First-principles data

## BiSbI6, two-dimensional (2D) nanosheet, -1% uniaxial strain along the shortest lattice vector
DFT-LDA results
remark: doubtful
directional harmonic mean hole mass ⟨1/mh*⟩⁻¹: 1.448 mₑ

## Sr3P4 (Fdd2)
WC results
directional harmonic mean hole mass ⟨1/mh*⟩⁻¹: 1.145 mₑ

## Na3NbO8 (I-42m), +2% (001) biaxial strain, out-of-plane dimension fixed
PW91 results
remark: doubtful
directional harmonic mean hole mass ⟨1/mh*⟩⁻¹: 6.589 mₑ

## ordered MoSe0.5S1.5 (P3m1), +1.6% (0001) biaxial strain, out-of-plane dimension fixed
GFN1-xTB (tight binding) results
remark: doubtful: it relaxed to a cell whose proportions differ from the given one's by over 8%
directional harmonic mean hole mass ⟨1/mh*⟩⁻¹: 1.235 mₑ
strain energy per atom: 5.183 meV per atom
average in-plane stress (σxx + σyy)/2 (tensile > 0): 2.736 GPa

## ordered Mg0.5Zn0.5Se (Pmn21)
DFT (PBEsol) results
directional harmonic mean hole mass ⟨1/mh*⟩⁻¹: 0.366 mₑ
GH: 19.85 GPa
Young's modulus (Voigt–Reuss–Hill average): 53.22 GPa

## rock-salt NaH, +2.4% strain applied along the [001] axis
DFT-LDA results
remark: doubtful
directional harmonic mean hole mass ⟨1/mh*⟩⁻¹: 1.361 mₑ

## Mg2ScGa3O8 (Cm), +1.5% (001) biaxial strain, out-of-plane dimension fixed
DFT (PBE) results
remark: doubtful
directional harmonic mean hole mass ⟨1/mh*⟩⁻¹: 1.066 mₑ

## tetragonal ZrO2, +1% axial strain along [001] at fixed cross-section
LAK results
remark: doubtful
directional harmonic mean hole mass ⟨1/mh*⟩⁻¹: 1.367 mₑ

## Ca3ZnO4 (R-3m)
r2SCAN meta-GGA results
directional harmonic mean hole mass ⟨1/mh*⟩⁻¹: 0.960 mₑ
relative energy vs. the Imm2 polymorph: -95.30 meV per atom

## SnSi2C3 (I-4m2), -1.2% (001) biaxial strain
DFT-LDA results
directional harmonic mean hole mass ⟨1/mh*⟩⁻¹: 0.474 mₑ
strain energy per atom: 4.078 meV per atom
average in-plane stress (σxx + σyy)/2 (tensile > 0): -4.729 GPa

## 4H-ZnS, +1.6% (10-10) biaxial strain, out-of-plane dimension fixed
PBE+D4 results
directional harmonic mean hole mass ⟨1/mh*⟩⁻¹: 0.427 mₑ
expt.: unstrained ZnS (phase not stated): hole mass = 0.59 m_e

## Al2B4N5P (Amm2)
PBE+D3(BJ) results
directional harmonic mean hole mass ⟨1/mh*⟩⁻¹: 1.139 mₑ